Simulation summary

O_C at the (4,1) SF on (0001) in SiC (No. 186) (4H polytype, Zhdanov numbers counted towards the Si face, charge 0) was studied in HSE06 on r2SCAN geometries (VASP) (remark: not checked against measurements; a lower structure may be missing), where its segregation energy at the site closest to the fault plane (relative to the bulk cubic site, negative if bound) equals -0.170 eV.

Within HSE06 on r2SCAN geometries (VASP), Ti_Ga at the (111) CTB in GaP (No. 216) (a rotation twin, charge +1) (remark: not checked against measurements; uncertain by about 0.005 eV from the potential step across the fault) is found to have a dopant segregation energy at the site closest to the fault plane, taken from the side of the polar fault with the lower dopant energy, negative values meaning segregation is favored of -0.043 eV.

Within r2SCAN, Rh_Mo at the (112) CTB in Mo (No. 229) (remark: not checked against measurements) is found to have a segregation energy at the site closest to the fault plane (negative = bound) of -0.523 eV and a segregation energy at the lowest-energy site near the fault (negative = bound) of -0.572 eV.

Within HSE06 on r2SCAN geometries, substitutional Al on the In sublattice at an anti-phase boundary on (110) in InP (No. 216) (after sliding sideways from the ideal structure, charge 0) (remark: not checked against measurements; the reference site may not be converged) is found to have a segregation energy at the site closest to the fault plane (negative = bound) of 0.247 eV and a segregation energy at the lowest-energy site near the fault (negative = bound) of 0.080 eV.

Substitutional Zr on the Sc sublattice at an anti-phase boundary on (111) in ScAl3 (No. 221) (with a shift of 1/2[1-10]) was studied in PBEsol on r2SCAN geometries (remark: not checked against measurements), where its segregation energy at the site closest to the fault plane (negative = bound) equals -0.071 eV.

Within PBEsol on r2SCAN geometries, Sc_Zn at the (111) CTB in ZnTe (No. 216) (a rotation twin, charge +1) (remark: not checked against measurements) is found to have a dopant segregation energy at the site closest to the fault plane, taken from the side of the polar fault with the lower dopant energy, negative values meaning segregation is favored of -0.029 eV and a minimum segregation energy over sites near the planar fault, for the side of the polar fault on which the defect has the lower energy, negative if bound to the fault of -0.033 eV.

Within PBEsol on r2SCAN geometries, Bi_Ta at the (112) CTB in Ta (No. 229) (after sliding sideways from the ideal structure) (remark: not checked against measurements; the reference site may not be converged) is found to have a segregation energy at the site closest to the fault plane (negative = bound) of -0.087 eV.

Zinc on a boron site at a coherent twin boundary (CTB) on (111) in boron nitride (BN) (F-43m, #216) (a rotation twin, charge -1) was studied in r2SCAN (remark: not checked against measurements), where its dopant segregation energy at the site closest to the fault plane, taken from the side of the polar fault with the lower dopant energy, negative values meaning segregation is favored equals -0.150 eV.

Within PBEsol on r2SCAN geometries, lead on the ruthenium sublattice at the γ_us configuration for (10-10) slip by 1/3[-12-10] in Ru (No. 194) (remark: not checked against measurements) is found to have a segregation energy at the site closest to the fault plane (negative = bound) of -0.969 eV.

Tin replacing germanium at the intrinsic stacking fault on the (111) plane in Ge (No. 227) (charge 0) was studied in HSE06 on r2SCAN geometries (VASP) (remark: not checked against measurements), where its segregation energy at the site closest to the fault plane (negative = bound) equals -0.043 eV.

Interstitial Na at the coherent twin boundary on (111) in GaSb (F-43m) (a rotation twin, charge +1) was studied in HSE06 on r2SCAN geometries (remark: not checked against measurements), where its minimum segregation energy over sites in the planar fault, for the side of the polar fault on which the defect has the lower energy, negative if bound to the fault equals -0.235 eV.

Within r2SCAN+rVV10 on rescaled rev-vdW-DF2 geometries, Cu in place of one Ni atom 0.7 Å below the Ni-terminated δ-Ni2Si(100) surface (axes b < a < c) (remark: the same calculation in rev-vdW-DF2 missed its lab check on pure metals) is found to have an impurity segregation energy, E(this site) − E(same site type 3.8 Å deep) of -0.43 eV.